α-cristobalite SiO2(101) with 4.9 single Si-OH groups per nm², etch step (*O)3SiF + CH2F2(g) → (*O)2SiF2 + *OCH2F (CH2F2 breaking the Si-O back bond), A = 1.63 nm² per surface cell by transition-state theory on r2SCAN+rVV10 (remark: this method missed its lab check on barriers) => log10 of the rate of crossing the barrier in s⁻¹ (from the gas at 1 Torr, per free site, 25 °C) -36.4, log10 of the rate of crossing the barrier in s⁻¹ (from the gas at 1 Torr, per free site, 250 °C) -20.2, log10 of the rate of crossing the barrier in s⁻¹ (from the gas at 1 Torr, per free site, 600 °C) -11.2, log10 of the rate constant of crossing the barrier in s⁻¹ (from the adsorbed state, 25 °C) -31.8, log10 of the rate constant of crossing the barrier in s⁻¹ (from the adsorbed state, 250 °C) -13.2, log10 of the rate constant of crossing the barrier in s⁻¹ (from the adsorbed state, 600 °C) -3.2
H-terminated Si(110) except at the reaction site, reaction SiHCl3(g) → SiHCl2* + Cl* (dissociative adsorption) at two bonded surface atoms (bare Ge and bare Ge), lateral cell area of 1.25 nm² by transition-state theory on RPBE//r2SCAN+rVV10 (remark: r2SCAN+rVV10 missed its lab check on barriers) => log10 of the rate of crossing the barrier in s⁻¹ (from the gas at 1 Torr, per free site, 400 °C) -6.4, log10 of the rate of crossing the barrier in s⁻¹ (from the gas at 1 Torr, per free site, 600 °C) -4.7, log10 of the rate of crossing the barrier in s⁻¹ (from the gas at 1 Torr, per free site, 800 °C) -3.5, log10 of the rate of crossing the barrier in s⁻¹ (from the gas at 1 Torr, per free site, 1000 °C) -2.7
otherwise saturated H/Si(001)-(2×1) surface, reaction Si3H8(g) → Si3H7* + H* (dissociative adsorption) at the two atoms of one dimer (bare Si and bare Si), lateral cell size 2.36 nm² by transition-state theory on rev-vdW-DF2//r2SCAN+rVV10 (remark: r2SCAN+rVV10 missed its lab check on barriers) => log10 of the rate of crossing the barrier in s⁻¹ (from the gas at 1 Torr, per free site, 400 °C) 3.3, log10 of the rate of crossing the barrier in s⁻¹ (from the gas at 1 Torr, per free site, 600 °C) 2.5, log10 of the rate of crossing the barrier in s⁻¹ (from the gas at 1 Torr, per free site, 800 °C) 2.1, log10 of the rate of crossing the barrier in s⁻¹ (from the gas at 1 Torr, per free site, 1000 °C) 1.9, log10 of the rate constant of crossing the barrier in s⁻¹ (from the adsorbed state, 400 °C) 11.3, log10 of the rate constant of crossing the barrier in s⁻¹ (from the adsorbed state, 600 °C) 11.5
β-Si3N4(0001) surface with 6.0 NH2/nm² and 6.0 NH/nm², reaction N-Hf(C5H5)(NMe2)2* + NH3 → N-Hf(C5H5)(NH2)(NMe2)* + HNMe2 (co-reactant's ligand exchange; following N-H* + HfCp(NMe2)3 → N-Hf(C5H5)(NMe2)2* + HNMe2; the grafted Hf is bonded to one NH of the surface), lateral cell area of 1.50 nm² by transition-state theory on r2SCAN+rVV10 (remark: this method missed its lab check on barriers) => log10 of the rate of crossing the barrier in s⁻¹ (from the gas at 1 Torr, per free site, 100 °C) -2.5, log10 of the rate of crossing the barrier in s⁻¹ (from the gas at 1 Torr, per free site, 200 °C) -1.6, log10 of the rate of crossing the barrier in s⁻¹ (from the gas at 1 Torr, per free site, 300 °C) -0.9, log10 of the rate of crossing the barrier in s⁻¹ (from the gas at 1 Torr, per free site, 400 °C) -0.4, log10 of the rate constant of crossing the barrier in s⁻¹ (from the adsorbed state, 100 °C) 3.1, log10 of the rate constant of crossing the barrier in s⁻¹ (from the adsorbed state, 200 °C) 4.9